DFT results

DFT-HSE06 gives Mg on Ti's site next to interstitial H in rutile TiO2 (space group P42/mnm) (charge 0, spin 1/2, about C1 symmetry, nucleus: O with 3 Ti at 1.92 to 2.01 Å, 2.69 Å from the atom with the most spin) (remark: this charge is never the stable one) an isotropic ¹⁷O hyperfine constant A_iso of -3.87 MHz, a ¹⁷O dipolar hyperfine coupling T (A∥ = a_iso + 2T) of -4.13 MHz, a quadrupolar coupling constant χ of oxygen-17 of 1.70 MHz, an electric field gradient asymmetry parameter of 0.79, a net unpaired spin inside the atomic Voronoi polyhedron of 0.022 electrons and a spin-up minus spin-down s occupation in the atom's PAW sphere of 0.001 electrons.

PBEsol on HSE06 geometries predicts that N on O's site next to Zn on Al's site in α-Al2O3 (space group R-3c) (charge 0, spin 1, about C1 symmetry, nucleus: O with 3 Al at 1.83 to 1.93 Å and 1 Zn at 2.14 Å, 2.68 Å from the atom with the most spin) has an isotropic ¹⁷O hyperfine constant A_iso of -7.45 MHz, a ¹⁷O dipolar hyperfine coupling T (A∥ = a_iso + 2T) of -7.26 MHz, a quadrupolar coupling constant χ of oxygen-17 of 1.93 MHz and a net unpaired spin inside the atomic Voronoi polyhedron of 0.089 electrons.

PBEsol on HSE06 geometries gives Al on Hf's site next to F on O's site in HfZrO4 (space group Pc) (polar orthorhombic phase, Hf and Zr in alternate (001) planes, charge -1, spin 1/2, on the O site with 2 Hf and 1 Zr at a mean 2.11 Å, about C1 symmetry, nucleus: O with 2 Hf at 2.03 to 2.16 Å and 1 Zr at 2.12 Å, 3.51 Å from the atom with the most spin) an isotropic ¹⁷O hyperfine constant A_iso of -17.7 MHz, a ¹⁷O dipolar hyperfine coupling T (A∥ = a_iso + 2T) of -2.68 MHz, a quadrupolar coupling constant χ of oxygen-17 of 1.40 MHz and a net unpaired spin inside the atomic Voronoi polyhedron of 0.048 electrons.

PBEsol on HSE06 geometries predicts that the W-Ba pair (W(Hf)–Ba(Hf)) in monoclinic HfO2 (charge -2, spin 1, about C1 symmetry, nucleus: O with 2 Hf at 2.05 to 2.07 Å and 1 W at 2.08 Å, 2.08 Å from the atom with the most spin) has an isotropic ¹⁷O hyperfine constant A_iso of 3.01 MHz, a ¹⁷O dipolar hyperfine coupling T (A∥ = a_iso + 2T) of 2.08 MHz, a quadrupolar coupling constant χ of oxygen-17 of -3.01 MHz and a net unpaired spin inside the atomic Voronoi polyhedron of 0.077 electrons.

DD-PBE0 on HSE06 geometries gives W on Zr's site in monoclinic ZrO2 (space group P21/c) (charge +1, spin 1/2, about C1 symmetry, nucleus: O with 1 W at 2.02 Å and 2 Zr at 2.10 Å, 2.02 Å from the atom with the most spin) an isotropic ¹⁷O hyperfine constant A_iso of 1.23 MHz, a ¹⁷O dipolar hyperfine coupling T (A∥ = a_iso + 2T) of -3.36 MHz, a quadrupolar coupling constant χ of oxygen-17 of -2.49 MHz and a net unpaired spin inside the atomic Voronoi polyhedron of 0.023 electrons.

PBEsol on HSE06 geometries predicts that the S-Li pair (S(O)–Li(Zn)) in wurtzite ZnO (charge 0, spin 1/2, about Cs symmetry, nucleus: O with 4 Zn at 1.95 to 1.99 Å, 3.29 Å from the atom with the most spin, mean of 2 alike) (remark: this charge is never the stable one) has an isotropic ¹⁷O hyperfine constant A_iso of -0.87 MHz, a ¹⁷O dipolar hyperfine coupling T (A∥ = a_iso + 2T) of -3.50 MHz, a quadrupolar coupling constant χ of oxygen-17 of -0.93 MHz and a net unpaired spin inside the atomic Voronoi polyhedron of 0.020 electrons.

DD-PBE0 on HSE06 geometries gives a Ti dopant on a Hf site (Ti(Hf)) in HfSiO4 (space group I4_1/amd, No. 141) (charge -2, spin 1, about Cs symmetry, nucleus: O with 1 Si at 1.59 Å, 1 Hf at 2.00 Å and 1 Ti at 2.71 Å, 2.71 Å from the atom with the most spin) an isotropic ¹⁷O hyperfine constant A_iso of -15.2 MHz, a ¹⁷O dipolar hyperfine coupling T (A∥ = a_iso + 2T) of -1.54 MHz, a quadrupolar coupling constant χ of oxygen-17 of -3.73 MHz and a net unpaired spin inside the atomic Voronoi polyhedron of 0.030 electrons.

DFT-HSE06 predicts that Ga on Si's site next to P on Si's site in alpha-quartz SiO2 (space group P3221) (charge +1, spin 1/2, about C1 symmetry, nucleus: O with 1 Si at 1.60 Å and 1 Ga at 1.75 Å, 2.92 Å from the atom with the most spin) (remark: HSE06, which gave the structure, may spread the hole too far) has an isotropic ¹⁷O hyperfine constant A_iso of -1.27 MHz, a ¹⁷O dipolar hyperfine coupling T (A∥ = a_iso + 2T) of -11.1 MHz, a quadrupolar coupling constant χ of oxygen-17 of -5.71 MHz, an electric field gradient asymmetry parameter of 0.59, a net unpaired spin inside the atomic Voronoi polyhedron of 0.062 electrons and a spin-up minus spin-down s occupation in the atom's PAW sphere of 0.001 electrons.